When YMg2Pd4In in R-3m is calculated with r2SCAN, the elastic tensor component C11 is 162 GPa, the elastic tensor component C12 is 87.1 GPa, the elastic tensor component C13 is 74.8 GPa, the elastic tensor component C33 is 166 GPa, the elastic tensor component C44 is 22.7 GPa and the elastic tensor component C14 is -14.1 GPa.
We ran r2SCAN on BaCu9Ge4 in I4/mcm and found that its 4p-projected electron count per Ge site in the occupied bands is 3.4 and its band center ε_4p − EF of occupied Ge states is -3.77 eV.
We ran r2SCAN on PbB2S4 in Cccm and found that its formation energy from the elements is -0.55 eV/atom.
When LiInBr4 in P-42c is calculated with r2SCAN+rVV10, the energy above the convex hull is 45 meV per atom, the atomisation energy per atom is 2.90 eV/atom and the density is 3.92 g/cm³.
When C8H6O5Zn in C2/c is calculated with r2SCAN+rVV10, the m*h,∥c is 1.1 m0 and the mh* along b is 2.1 m0.
When Rh3Pd2Pt3 in C2/m is calculated with r2SCAN, the plasma frequency ωp is 5.71 eV, the square root of the mean-square Fermi velocity is 3.57 ×10⁵ m/s, the product of electrical resistivity ρ and carrier mean free path λ is 6.24 ×10⁻¹⁶ Ω m², the smallest intraband plasma frequency is 5.34 eV, the largest intraband plasma frequency is 6.07 eV and the resistivity–mean free path product along the best axis is 5.73 ×10⁻¹⁶ Ω m².
When Ca2Cu3Ga5 in P-4m2 is calculated with r2SCAN, the Cu–Ga nearest-neighbor distance is 2.36 angstrom, the Cu–Cu nearest-neighbor distance is 2.40 angstrom, the Ga–Ga nearest-neighbor distance is 2.63 angstrom and the Ca–Cu nearest-neighbor distance is 3.19 angstrom.
When Ag2SbF8 in C2/m is calculated with r2SCAN+rVV10, the density is 5.22 g/cm³.
We ran r2SCAN+U on Cs2CaPu3O12 in P-1 and found that its 5p-projected electron count per Cs site in the occupied bands is 5.9, its mean energy of the filled cesium 5p states measured from the valence band edge is -7.20 eV, its 6d-projected electron count per Pu site in the occupied bands is 1.6, its mean energy of the filled plutonium 6d states measured from the valence band edge is -3.72 eV, its 5f-projected electron count per Pu site in the occupied bands is 4.8 and its mean energy of the filled plutonium 5f states measured from the valence band edge is -2.19 eV.
When Ag3TcBr7 in Cm is calculated with r2SCAN+rVV10, the ΔE to next VB (same spin) is 0.12 eV.
When AcNiIrO6 in P312 is calculated with r2SCAN+U, the electron effective mass m* is 2.50 m0.
We ran r2SCAN+rVV10 on CsHgNpS3 in Cmcm and found that its Hg–S nearest-neighbor distance is 2.47 angstrom, its Np–S nearest-neighbor distance is 2.85 angstrom and its Cs–S nearest-neighbor distance is 3.48 angstrom.